Calculated properties

With r2SCAN, we obtain for Al on C's site next to O on C's site in C in Fd-3m (charge -2, C1 symmetry, atom: the defect's O, with 1 C and 1 Al as neighbours) an on-site IFC along the stiffest principal axis (rest of the lattice fixed) of 85.2 eV/Å², an on-site force constant along the intermediate principal axis (all other atoms fixed) of 25.1 eV/Å² and a self-force constant along the softest principal axis with the rest of the lattice frozen of 9.59 eV/Å².
With r2SCAN, we obtain for a Ga_Si-S_O pair in quartz (silicon(IV) oxide) in P3_221 (charge +1, C1 symmetry, atom: the defect's S, with 1 O, 1 Si and 1 Ga as neighbours) an on-site IFC along the stiffest principal axis (rest of the lattice fixed) of 27.4 eV/Å², an on-site force constant along the intermediate principal axis (all other atoms fixed) of 14.6 eV/Å² and a self-force constant along the softest principal axis with the rest of the lattice frozen of 10.8 eV/Å².
With r2SCAN, we obtain for a Zr_Al-N_i pair in wurtzite aluminium nitride (charge 0, Cs symmetry, atom: the defect's N, with 1 N, 2 Al and 1 Zr as neighbours) an on-site IFC along the stiffest principal axis (rest of the lattice fixed) of 43.0 eV/Å², an on-site force constant along the intermediate principal axis (all other atoms fixed) of 16.0 eV/Å² and a self-force constant along the softest principal axis with the rest of the lattice frozen of 14.2 eV/Å².
Calculations on a N_P-V_Ga pair in 3C-gallium monophosphide (charge -3, C3v symmetry, atom: the defect's N, with 3 Ga as neighbours) with r2SCAN yield an on-site IFC along the stiffest principal axis (rest of the lattice fixed) of 19.6 eV/Å², an on-site force constant along the intermediate principal axis (all other atoms fixed) of 19.6 eV/Å² and a self-force constant along the softest principal axis with the rest of the lattice frozen of 3.59 eV/Å².
Calculations on O_i in cubic yttrium sesquioxide (charge 0, C1 symmetry, atom: the defect's O, with 1 O and 3 Y as neighbours) with r2SCAN yield an on-site IFC along the stiffest principal axis (rest of the lattice fixed) of 24.7 eV/Å², an on-site force constant along the intermediate principal axis (all other atoms fixed) of 17.3 eV/Å² and a self-force constant along the softest principal axis with the rest of the lattice frozen of 4.53 eV/Å².
Calculations on C on S's site next to F on S's site in 2H-MoS2 in P63/mmc (2H polytype, at the measured lattice, charge 0, C3v symmetry, atom: the defect's F, with 3 Mo and 1 C as neighbours) with r2SCAN yield an on-site IFC along the stiffest principal axis (rest of the lattice fixed) of 9.82 eV/Å², an on-site force constant along the intermediate principal axis (all other atoms fixed) of 2.63 eV/Å² and a self-force constant along the softest principal axis with the rest of the lattice frozen of 2.54 eV/Å².
With r2SCAN, we obtain for a N_O-Ti_Mg pair in rock-salt magnesium monoxide (charge +1, C4v symmetry, atom: the defect's N, with 1 Ti and 5 Mg as neighbours) an on-site IFC along the stiffest principal axis (rest of the lattice fixed) of 28.6 eV/Å², an on-site force constant along the intermediate principal axis (all other atoms fixed) of 14.9 eV/Å² and a self-force constant along the softest principal axis with the rest of the lattice frozen of 14.8 eV/Å².
With r2SCAN, we obtain for a H_i-H_i pair in rhombohedral lanthanum aluminium oxide in R-3c (charge +2, Ci symmetry, atom: one of the defect's two H, with 1 O and 2 La as neighbours) an on-site IFC along the stiffest principal axis (rest of the lattice fixed) of 40.7 eV/Å², an on-site force constant along the intermediate principal axis (all other atoms fixed) of 4.75 eV/Å², a self-force constant along the softest principal axis with the rest of the lattice frozen of 1.85 eV/Å² and an E_ZP(H) − E_ZP(D) in the harmonic approximation of 90 meV.
Calculations on Cl on Se's site next to a vacancy of Se in 2H-WSe2 in P63/mmc (2H polytype, at the measured lattice, charge -1, Cs symmetry, atom: the defect's Cl, with 3 W as neighbours) with r2SCAN yield an on-site IFC along the stiffest principal axis (rest of the lattice fixed) of 10.2 eV/Å², an on-site force constant along the intermediate principal axis (all other atoms fixed) of 9.75 eV/Å² and a self-force constant along the softest principal axis with the rest of the lattice frozen of 9.52 eV/Å².
With r2SCAN, we obtain for a P_Si-H_i pair in zirconium(IV) silicate in I4_1/amd (charge 0, Cs symmetry, atom: the defect's P, with 1 H and 4 O as neighbours) an on-site IFC along the stiffest principal axis (rest of the lattice fixed) of 53.0 eV/Å², an on-site force constant along the intermediate principal axis (all other atoms fixed) of 46.7 eV/Å² and a self-force constant along the softest principal axis with the rest of the lattice frozen of 42.0 eV/Å².
With r2SCAN, we obtain for an Al_La-V_O pair in hexagonal lanthanum sesquioxide (charge -1, at a 4-fold site of O, C1 but nearly Cs symmetry, atom: the defect's Al, with 3 O as neighbours) an on-site IFC along the stiffest principal axis (rest of the lattice fixed) of 16.8 eV/Å², an on-site force constant along the intermediate principal axis (all other atoms fixed) of 13.6 eV/Å² and a self-force constant along the softest principal axis with the rest of the lattice frozen of 11.8 eV/Å².
Calculations on an Al_Si-V_C pair in 4H-carborundum (4H polytype, charge -2, Cs symmetry, atom: the defect's Al, with 3 C and 1 Si as neighbours) with r2SCAN yield an on-site IFC along the stiffest principal axis (rest of the lattice fixed) of 13.5 eV/Å², an on-site force constant along the intermediate principal axis (all other atoms fixed) of 11.9 eV/Å² and a self-force constant along the softest principal axis with the rest of the lattice frozen of 8.10 eV/Å².
Calculations on an In_Ge-F_i pair in diamond-cubic germanium (at the measured lattice, charge 0, C1 but nearly Cs symmetry, atom: the defect's F, with 1 Ge and 1 In as neighbours) with r2SCAN (remark: the cell may be too small) yield an on-site IFC along the stiffest principal axis (rest of the lattice fixed) of 19.0 eV/Å², an on-site force constant along the intermediate principal axis (all other atoms fixed) of 3.61 eV/Å² and a self-force constant along the softest principal axis with the rest of the lattice frozen of 0.80 eV/Å².
Calculations on a C_N-V_N pair in boron nitride in F-43m (charge 0, Cs symmetry, atom: the defect's C, with 4 B as neighbours) with r2SCAN yield an on-site IFC along the stiffest principal axis (rest of the lattice fixed) of 49.9 eV/Å², an on-site force constant along the intermediate principal axis (all other atoms fixed) of 46.1 eV/Å² and a self-force constant along the softest principal axis with the rest of the lattice frozen of 36.7 eV/Å².
With r2SCAN, we obtain for a Ti_In-O_i pair in c-diindium trioxide (charge +1, C1 symmetry, atom: the defect's O, with 1 O, 1 Ti and 1 In as neighbours) an on-site IFC along the stiffest principal axis (rest of the lattice fixed) of 28.4 eV/Å², an on-site force constant along the intermediate principal axis (all other atoms fixed) of 14.2 eV/Å² and a self-force constant along the softest principal axis with the rest of the lattice frozen of 4.51 eV/Å².
With r2SCAN, we obtain for N on O's site next to N on O's site in anatase TiO2 in I41/amd (charge +4, C2 symmetry, atom: the other of the defect's two N, with 1 N and 2 Ti as neighbours) an on-site IFC along the stiffest principal axis (rest of the lattice fixed) of 141.8 eV/Å², an on-site force constant along the intermediate principal axis (all other atoms fixed) of 6.63 eV/Å² and a self-force constant along the softest principal axis with the rest of the lattice frozen of 3.51 eV/Å².